As measured, bulk BeTe (zinc blende, F-43m) has a smallest direct gap of 4.1 eV (300 K, optical reflection).
Task: estimate the HSE06 hybrid DFT result for B3 beryllium telluride(1 1 0) surface (9.9 Å slab).
Answer: calculated smallest direct gap 2.975 eV